crystal  symmetry  method  result
V3Cr  C2/m  PBEsol  B_0 216 GPa
Nb2WCu2Al4  Cm  SevenNet-l3i5 (machine-learned potential)  elastic-constant Debye temperature T_D 344.5 K